MgZn3STe3 in Amm2; DFT-HSE06; calculated maximum bandgap in the neighbourhood of the Fermi energy: 1.422 eV; calculated electronic gap between occupied and empty levels: 1.422 eV